DFT results

| formula | space group | functional | result |
|---|---|---|---|
| triclinic MnMoO3(SeO3)·H2O | P-1 | r2SCAN+U | fractional change in magnetic moment per fractional change in volume 0.03; hydrostatic bulk modulus 46.2 GPa |
| hexagonal HfFeGe | P-62m | r²SCAN | fractional change in magnetic moment per fractional change in volume 1.86; hydrostatic bulk modulus 145 GPa |
| tetragonal La4Co3RuSi4 | P-4m2 | r²SCAN | fractional change in magnetic moment per fractional change in volume 0.55 |
| cubic Fe7Rh | Im-3m | r²SCAN | fractional change in magnetic moment per fractional change in volume 0.41; hydrostatic bulk modulus 197 GPa |
| EuMgPd | Pnma | r²SCAN | fractional change in magnetic moment per fractional change in volume 0.02; hydrostatic bulk modulus 52.9 GPa |
| Ruddlesden-Popper Sr2FeO4 | - | r2SCAN+U | fractional change in magnetic moment per fractional change in volume 0.22; hydrostatic bulk modulus 126 GPa |
| tetragonal Y2ZrInO | P4/mmm | r²SCAN | fractional change in magnetic moment per fractional change in volume 4.09; hydrostatic bulk modulus 91.9 GPa |
| MnNi6Ge | P4/mmm | r²SCAN | fractional change in magnetic moment per fractional change in volume 0.83; hydrostatic bulk modulus 196 GPa |
| orthorhombic BaFe2Al3 | Cmcm | r²SCAN | fractional change in magnetic moment per fractional change in volume 0.85; hydrostatic bulk modulus 68.8 GPa |
| tetragonal LaTi2Ga4 | I4/mmm | r²SCAN | fractional change in magnetic moment per fractional change in volume 0.76; hydrostatic bulk modulus 90.5 GPa |
| tetragonal LaGdCu2O2S2 | P4mm | r²SCAN | fractional change in magnetic moment per fractional change in volume 0.01; hydrostatic bulk modulus 92.1 GPa |
| tetragonal V2CoRh | P4/mmm | r²SCAN | fractional change in magnetic moment per fractional change in volume 3.29; hydrostatic bulk modulus 220 GPa |
| orthorhombic Y2MnB10 | Pbam | r²SCAN | fractional change in magnetic moment per fractional change in volume 1.42; hydrostatic bulk modulus 185 GPa |
| trigonal Sr2CuZnO2Se2 | P3m1 | r²SCAN | fractional change in magnetic moment per fractional change in volume 0.31; hydrostatic bulk modulus 61.9 GPa |
| MgFe6Ge6 | P6/mmm | r²SCAN | fractional change in magnetic moment per fractional change in volume 0.90; hydrostatic bulk modulus 126 GPa |
| tetragonal Ti5VGa2 | P-4m2 | r²SCAN | fractional change in magnetic moment per fractional change in volume 2.34; hydrostatic bulk modulus 119 GPa |